Computed values

When one Ar atom in low-density SiO2 glass (at the migration bottleneck of one glass model, inside a ring with 9 Si and 9 O members, centred 2.78 Å from the nearest atom before gas insertion, tightest contact 2.93 Å from guest Ar to host O) is calculated with transition-state theory on r²SCAN+rVV10 (remark: not checked against measurements; the glass is a bond-switching model; uncertain by an order of magnitude or more; a real film may be far more permeable), the log10 of that cell's dilute-gas permeability in mol/(m s Pa) at 25 °C is -13.6, the log10 of that cell's dilute-gas permeability in mol/(m s Pa) at 200 °C is -13.6, the log10 of that cell's dilute-gas permeability in mol/(m s Pa) at 400 °C is -13.6 and the log10 of that cell's dilute-gas permeability in mol/(m s Pa) at 900 °C is -13.6.